Compound; Space group; Functional; Energy of formation [eV per atom]
hexagonal PrYCl6; P-6, hexagonal; r²SCAN+rVV10; -2.73